Computed values

We ran PBEsol on r2SCAN geometries on one impact of a neutral 25 eV Cl atom on clean Si(100)-p(2×2) asymmetric-dimer surface after addition of 13.5 F/nm² (0° incidence (along the normal), aimed 0.1 Å from the top Si atom, passing an F 0.8 Å above the top at 1.30 Å and another F 0.6 Å above the top at 1.50 Å, slab temperature 0 K) (remark: not checked against measurements; one trajectory, not a mean) and found that its post-impact energy change, relaxed slab holding the Cl plus departed species at rest, referenced to the pristine slab plus free projectile is -0.30 eV.